DFT results

alpha-quartz silica, sulfur dopant on an oxygen site, net charge +2 e | r²SCAN (remark: metastable, as the same atoms form a lower defect) | Bader charge of O (mean over 3 atoms 3.3 Å from the defect's centre) -1.61 e | Bader charge of O (one atom 3.4 Å from the defect's centre) -1.61 e | Bader charge of Si (mean over 2 atoms 3.6 Å from the defect's centre) 3.21 e
CH2COH on the (111) surface of rhodium | rev-vdW-DF2 | net Bader charge on the adsorbate -0.12 e | work function change on adsorption (one adsorbate per 1.01 nm²) -0.16 eV | highest harmonic wavenumber of the adsorbate 3381 cm-1
gaseous InMe2(SiCl3), name: dimethyl(trichlorosilyl)indium | ωB97X-D3(BJ) | In-C distance (center to ligand) 2.139 Å | In-Si distance 2.553 Å | C-In-C angle 127 degrees | smallest C-In-Si angle 116 degrees | largest C-In-Si angle 118 degrees
P21/c ZrO2 with 12.5% Al on the cation sublattice, 3.12% compensating vacancies on the O sublattice and sequential dopant filling of adjacent (010) cation planes (indexed in the polar cell), Zr28Al4O62 supercell, zero stress | GGA-PBEsol | mean static permittivity (at fixed strain) 19.0 | lowest principal static permittivity (at fixed strain) 16.7 | middle principal static permittivity (at fixed strain) 19.5 | highest principal static permittivity (at fixed strain) 20.8
substitutional I at the Rh site 4.3 Å below the Al/Rh-terminated RhAl(110) surface | rev-vdW-DF2 (remark: this method missed its lab check on pure metals) | substitution energy (I taken from gaseous HI minus ½ H2, Rh returned to solid Rh) 6.77 eV
the reaction CH3NH2* → CH3NH* + H* on W(110) | harmonic transition-state theory on optB88-vdW//rev-vdW-DF2 (remark: the same calculation in rev-vdW-DF2 missed its lab check on barriers) | log10 of the forward rate constant in s⁻¹ (200 °C) 4.9 | log10 of the forward rate constant in s⁻¹ (300 °C) 6.2 | log10 of the forward rate constant in s⁻¹ (400 °C) 7.2 | log10 of the backward rate constant in s⁻¹ (300 °C, per site at unit coverages) -1.5 | log10 of the reaction probability per collision from the gas (300 °C) 0.0
non-crystalline In–Ga–Zn oxide with [In]:[Ga]:[Zn] = 1:2:1, O atom (bonded to 1 In and 2 Ga; 2.51 Å from the defect) at an O vacancy holding one H (charge +1; as H on metal; the missing O was bonded to 1 In, 1 Ga and 1 Zn; nearest metals Ga at 1.8 Å, In at 2.1 Å, Zn at 2.5 Å, Ga at 2.8 Å and Zn at 3.4 Å) | r²SCAN (remark: not checked against measurements; a learned potential made the glass; without the cell's charged background, about 0.2 eV higher per unit of positive charge; with the core hole its sign may differ) | initial-state O 1s binding-energy shift (relative to its element's mean in the defect-free film) 0.03 eV | initial-state O 1s binding-energy shift (relative to the same atom without the defect) 0.13 eV
F-43m GaAs containing 6.9×10²⁰ cm⁻³ of Mg_Ga defects (3.12% of Ga sites), neutral dopants on a regular lattice, r2SCAN cell of the dopant-free crystal, SOC off | r²SCAN (remark: the same calculation in HSE06 missed its lab check) | rise of the absorption edge (undoped host with as many holes in rigid bands) 0.417 eV | optical effective mass (undoped host with as many holes in rigid bands) 0.409 m_e | unscreened plasma energy (undoped host with as many holes in rigid bands) 1.52 eV
R3m InGaZnO4 with 11.1% of the Ga atoms replaced by Sn (1.4×10²¹ cm⁻³), layered Ga/Zn ordering, periodically repeated neutral impurities, r2SCAN lattice of the pure host crystal, spin-orbit coupling not included | TASK on r2SCAN geometries (remark: the same calculation in HSE06 missed its lab check) | optical effective mass along c (undoped host with as many electrons in rigid bands) 0.557 m_e | optical effective mass perpendicular to c (undoped host with as many electrons in rigid bands) 0.444 m_e
gas-phase dissociative ionization e⁻ + InMe2(OSiMe3) → InMe2 + OSiMe3⁺ (rearranged) + 2 e⁻ | r2SCAN-D4//ωB97X-D3(BJ) (remark: not checked against measurements) | thermochemical threshold energy at 0 K 10.13 eV
a-Si3N4 with 4.3 NH2/nm² and 4.3 NH/nm², Hf(NO3)4 adsorbed on a full inhibitor layer of acetic acid (bound by AcOH + NH2* → C2H3O2* + NH3; 4.3 per nm²), less one molecule per cell,, 1.16 nm² supercell, gas pressure 10 Pa | transition-state theory on rev-vdW-DF2//r2SCAN+rVV10 (remark: not checked against measurements; one patch of a glass that a learned potential made; the slab has a lower form; with estimated vibrations) | log10 of the equilibrium fractional coverage by the intact molecule, ignoring reactions (250 °C) -6.3
exchange reaction HfI4(g) + SiH2Cl2(g) → HfClI3(g) + SiH2ClI(g) | ωB97M-V//ωB97X-D3(BJ) | Eckart tunneling factor at the highest transition state (100 °C) 1 | Eckart tunneling factor at the highest transition state (200 °C) 1 | Eckart tunneling factor at the highest transition state (300 °C) 1 | Eckart tunneling factor at the highest transition state (400 °C) 1
ZrF4(100) in the β phase, reaction Zr* + 4 F* + 4 HCOOH(g) → Zr vacancy + Zr(HCOO)4(g) + 4 HF(g) at a top Zr atom (originally bonded to 6 F), periodic surface cell, 1.54 nm² in area | r2SCAN+rVV10 (remark: this method missed its lab check on which materials etch) | overall reaction energy per atom removed 4.18 eV
SiH3CH3 on Si-terminated tetragonal MoSi2(112) | r2SCAN+rVV10//rev-vdW-DF2 (remark: the same calculation in rev-vdW-DF2 missed its lab check) | adsorption energy (negative if bound) -0.32 eV | formation energy (against CH4(g), SiH4(g) and H2(g)) -0.06 eV
clean Pt(111), one impact of a neutral 6.8 eV Xe atom, incidence angle 45° from the surface normal, impact parameters 0.44 and 1.89 Å to two top-layer Pt atoms, slab at 0 K, depth measured from the topmost host atom, positive inward | r2SCAN molecular dynamics (remark: one trajectory, not a mean) | depth of the projectile (at 1.3 fs) -4.20 Å | depth of the projectile (at 24 fs) -3.69 Å | depth of the projectile (at 44.4 fs) -3.23 Å | depth of the projectile (at 64.8 fs) -2.76 Å | depth of the projectile (at 85.8 fs) -2.32 Å | depth of the projectile (at 108.8 fs) -1.95 Å
SiBCN glass (H atomic fraction 8%, model stoichiometry Si28B24N54C8H10), reaction B-C + HF → B-F + H-C of one molecule with one B-C bond, one site chosen for a low TS energy: bond length 1.55 Å, B under attack bound to 2 N and 1 C, departing C bound to 3 B and 1 Si at 93°, 99° and 105° from the bond | r2SCAN+rVV10 (remark: barely checked against measurements; the glass is a bond-switching model; this glass's gap and easiest reactions may be those of defects; probably about 0.2 eV too low, to judge by coupled cluster on molecules) | transition-state energy (relative to the free gas and the empty glass) 1.00 eV | activation barrier (from the molecule's lowest state beside the bond) 1.88 eV